Calculated properties

We ran r2SCAN on the cubic Co3CdN (100) surface (space group Pm-3m, #221) and found that its surface energy is 1.54 J/m². When the orthorhombic ordered MgSn0.5Ge0.5N2 (010) surface (space group Pmn2_1, #31) is calculated with r2SCAN, the surface energy is 1.36 J/m². We ran r2SCAN on the hexagonal Re2C (10-12) surface (space group P6_3/mmc, #194) and found that its surface energy is 3.99 J/m². When the monoclinic ZrCrMn (101) surface (space group Pm, #6) is calculated with r2SCAN, the surface energy is 2.00 J/m². We ran r2SCAN on the orthorhombic WCoB (013) surface (space group Pnma, #62) (no spin) and found that its surface energy is 3.72 J/m². We ran r²SCAN+rVV10 on the (211) surface of α-Hg3S2Cl2 (space group I213) and found that its surface energy is 0.46 J/m². When the trigonal Fe4CoAl (12-32) surface (space group P3m1, #156) is calculated with r2SCAN, the surface energy is 2.56 J/m². When the orthorhombic Ag3AsSe4 (010) surface (space group Pmn2_1, #31) is calculated with r2SCAN, the surface energy is 0.14 J/m². We ran r2SCAN on the orthorhombic Ca2Cd3Sn6 (110) surface (space group Cmcm, #63) and found that its surface energy is 0.63 J/m². When the hexagonal Pr5Co19B6 (10-12) surface (space group P6/mmm, #191) is calculated with r2SCAN, the surface energy is 1.92 J/m². We ran r2SCAN on the tetragonal ordered Mg0.5Hg0.5SiAs2 (101) surface (space group I-4, #82) (remark: may be polar) and found that its surface energy is 0.75 J/m². When the (201) surface of Ta3O8 (space group Pmma) is calculated with r2SCAN, the surface energy is 0.65 J/m². We ran r2SCAN on the (100) surface of HgCr2S4 (space group Fd-3m) and found that its surface energy is 0.72 J/m². We ran r2SCAN on the rhombohedral PbSiF6 (11-20) surface (space group R-3m, #166) and found that its surface energy is 0.27 J/m². We ran r2SCAN on the tetragonal Li2HgSnTe4 (112) surface (space group I-42m, #121) and found that its surface energy is 0.33 J/m². When the cubic Sr3Ir4Pb13 (210) surface (space group Pm-3n, #223) is calculated with r2SCAN, the surface energy is 0.67 J/m². When the β-MgMoO4 (110) surface (space group C2/m, #12) is calculated with r2SCAN, the surface energy is 0.32 J/m². When the monoclinic Ta2V2C3 (201) surface (space group C2/m, #12) is calculated with r2SCAN, the surface energy is 2.31 J/m². When the tetragonal Pd2SeI2 (213) surface (space group I4_1/amd, #141) is calculated with r²SCAN+rVV10 (remark: may be polar), the surface energy is 0.50 J/m². We ran r2SCAN on the triclinic Ba3SrSb2O9 (011) surface (space group P-1, #2) (remark: perhaps lowered by a distortion) and found that its surface energy is 1.03 J/m². We ran r2SCAN on the (001) surface of Ti2AlSi3 (space group Amm2) and found that its surface energy is 1.64 J/m². When the (110) surface of Co2NbGa (space group Fm-3m) is calculated with r2SCAN, the surface energy is 2.48 J/m². We ran r2SCAN on the hexagonal Ca3SbBO3 (10-12) surface (space group P6_3/mmc, #194) and found that its surface energy is 0.98 J/m². We ran r2SCAN on the cubic Li2B12H12 (210) surface (space group Fm-3, #202) (remark: perhaps lowered by a distortion) and found that its surface energy is 0.08 J/m².